Pd$_{2}$Te (P6$_{3}$/mmc) | r2SCAN+rVV10 | DOS within ~0.2 eV of E$_{F}$: 0.586 states/eV per atom
Ru$_{7}$Al (P-6m2) | DFT (PBEsol) | DOS within ~0.2 eV of E$_{F}$: 0.774 states/eV per atom
CaPt$_{3}$B (P4mm) | r2SCAN+D3(BJ)-ATM | DOS within ~0.2 eV of E$_{F}$: 0.316 states/eV per atom
Au2PtZn4 (R-3m) | rev-vdW-DF2 | DOS within ~0.2 eV of E$_{F}$: 0.226 states/eV per atom
Hg$_{7}$Sn (Fm-3m) | GAM | DOS within ~0.2 eV of E$_{F}$: 0.430 states/eV per atom | G$_{H}$: 3.22 GPa | Hill-averaged Young's modulus: 8.68 GPa | elastic stiffness coefficient c$_{11}$: 13.50 GPa | elastic stiffness coefficient c$_{12}$: 7.35 GPa | elastic stiffness coefficient c$_{44}$: 3.33 GPa
CaCuAl (P4/nmm) | r2SCAN meta-GGA | DOS within ~0.2 eV of E$_{F}$: 0.476 states/eV per atom | polarization-averaged intraband plasma energy: 5.429 eV | ħω_p,ab: 6.324 eV | bare c-axis plasma frequency ω$_{p}$,c: 2.906 eV | ρ$_{0λ}$ averaged over transport directions: 12.20 10⁻¹⁶ Ω m² | resistivity–mean free path product in the basal plane: 9.163 10⁻¹⁶ Ω m²
LaYAl$_{2}$ (Amm2) | HSE06 hybrid DFT | DOS within ~0.2 eV of E$_{F}$: 0.565 states/eV per atom | average v$_{F}$: 2.867 10⁵ m/s
Ti2Ru2C3 (C2/m) | r2SCAN meta-GGA | DOS within ~0.2 eV of E$_{F}$: 0.590 states/eV per atom
L12 ZrIr$_{3}$ (Pm-3m) | DFT (PBEsol) | DOS within ~0.2 eV of E$_{F}$: 0.687 states/eV per atom | average v$_{F}$: 5.195 10⁵ m/s
LaZr2Ir2 (I4/mmm), at 1 GPa | DFT (PBEsol) | DOS within ~0.2 eV of E$_{F}$: 0.718 states/eV per atom
WFe$_{3}$Si$_{2}$ (P4/mmm), +1.5% uniaxial deformation along [100] | revTPSS | DOS within ~0.2 eV of E$_{F}$: 0.455 states/eV per atom
NbAu (P4/nmm) | HSE06 hybrid DFT | DOS within ~0.2 eV of E$_{F}$: 0.622 states/eV per atom | average v$_{F}$: 5.223 10⁵ m/s | elastic stiffness coefficient c$_{11}$: 240.4 GPa | elastic stiffness coefficient c$_{12}$: 126.6 GPa | elastic stiffness coefficient c$_{13}$: 142.2 GPa | elastic stiffness coefficient c$_{33}$: 244.2 GPa
TaWTiRu (F-43m), on the lattice of TaWMoRu | DFT (PBEsol) | DOS within ~0.2 eV of E$_{F}$: 0.559 states/eV per atom | average v$_{F}$: 4.628 10⁵ m/s
NbNiCo$_{4}$ (F-43m) | HSE06 hybrid DFT | DOS within ~0.2 eV of E$_{F}$: 0.587 states/eV per atom | degree of spin polarisation around E$_{F}$: -54.80 % | maximum spin magnetic moment on a single atom: 2.115 μB
Y$_{3}$Ru$_{2}$In (P4/mmm), biaxially strained by +2% in the (110) plane | WC | DOS within ~0.2 eV of E$_{F}$: 0.540 states/eV per atom | strain energy: 6.193 meV per atom | mean biaxial stress (tension positive): 2.289 GPa
CrB-type NbB, +1.5% shear deformation between [001] and [010] | DFT (PBEsol) | DOS within ~0.2 eV of E$_{F}$: 0.237 states/eV per atom | average v$_{F}$: 6.007 10⁵ m/s | strain energy: 1.598 meV per atom | shear stress: 3.024 GPa